Computed values

bare (111)-oriented bixbyite In2O3 surface, etch step ClF3(g) → ClF2 (on 1 In and 1 O) + F (on 2 In) (ClF3 breaking its Cl-F bond), 1.78 nm² cell
functional: r2SCAN+rVV10
ΔE_ZPE, adsorbed reactant to TS: -0.01 eV
zero-point energy correction to the TS energy with respect to the isolated reactants: 0.01 eV
ΔZPE for reactant adsorption: 0.01 eV
zero-point energy correction to the reaction energy relative to the separated reactants: 0.02 eV

hydrogen-terminated germanium (111) with one Ge-H bond per top-layer atom, etch step (*Ge)GeH(OH)2 + H2O(g) → *GeH + GeH(OH)3(g) (H2O breaking the last Ge-Ge back bond), 1.25 nm² cell
functional: r2SCAN+rVV10
ΔE_ZPE, adsorbed reactant to TS: -0.06 eV
zero-point energy correction to the TS energy with respect to the isolated reactants: 0.04 eV
ΔZPE for reactant adsorption: 0.1 eV
ZPE(separated products) − ZPE(separated reactants): -0.04 eV

hydroxylated (101) surface of α-cristobalite SiO2, 4.9 OH nm⁻², all single silanols, reaction O-AlMeCl* + O3 → O-AlCl(CH2-OOOH)* (oxidant's insertion; following O-H* + AlMe2Cl → O-AlMeCl* + CH4; the grafted Al is bonded to one O and one OH of the surface), 1.63 nm² cell
functional: r2SCAN+rVV10
remark: the saddle may be that of another motion
change in activation energy on including ZPE, with the adsorbed state as the initial state: -0.04 eV
ZPE correction to the transition state energy, referenced to the separated reactants: 0.00 eV

otherwise clean silicon (001) surface with 2×1 periodicity and a single germanium atom immediately below the reaction site, reaction GeH3* → GeH2* + H* (decomposition of an adsorbed fragment; the group's H moves to a surface Si atom that is two bonds from its site) at the two atoms of one dimer (Si-GeH3 and Si-H), 2.36 nm² cell
functional: r2SCAN+rVV10
ZPE correction to Ea: -0.04 eV

β-Si3N4(0001) terminated with 6.0 NH2 and 6.0 NH groups per nm², reaction Si-N-H* + Si2Cl6 → Si-N-Si(SiCl3)Cl2* + HCl (next cycle's ligand exchange; following N-H* + SiCl4 → N-SiCl3* + HCl and then N-SiCl3* + NH3 → N-SiCl2(NH2)* + HCl and then N-SiCl2(NH2)* + NH3 → N-SiCl(NH2)2* + HCl and then N-SiCl(NH2)2* + NH3 → N-Si(NH2)3* + HCl; the grafted Si is bonded to one NH of the surface; SiCl3 = trichlorosilyl), 1.50 nm² cell
functional: r2SCAN+rVV10
change in zero-point energy from the adsorbed initial state to the transition state: -0.17 eV
ZPE correction to the TS energy (relative to separated reactants): -0.12 eV
zero-point correction to the adsorption energy of the unreacted molecule: 0.05 eV
ZPE(separated products) − ZPE(separated reactants): -0.13 eV